Calculated properties

According to LDA, a sheet of CdI2-type GeI2 in P-3m1 (2 layers) has a mean electron mass of 0.21 m_e.

At the RPBE level, a (100) film of W2MoSi6 (about 12 Å thick ({112} on the underlying tetragonal axes), with As for the outermost Si) shows a work function of 4.33 eV.

At the AM05 level, the (100) facet of zinc metasilicate (ZnSiO3) in #12 (17.8 Å slab) shows an ionization energy of 6.21 eV.

At the PBEsol level, the (100) facet of LiLaBi2 in #129 (4.5 Å slab) shows an ionization energy of 3.88 eV.